Calculated properties

compound	space group	functional	interband ε2 (0.5 eV)	interband ε2 (0.75 eV)	interband ε2 (1 eV)	interband ε2 (1.25 eV)	interband ε2 (1.5 eV)	interband ε2 (2 eV)
CuBeCr4S8	F-43m	r²SCAN	12	3.6	1.8	2.5	2.3	5.0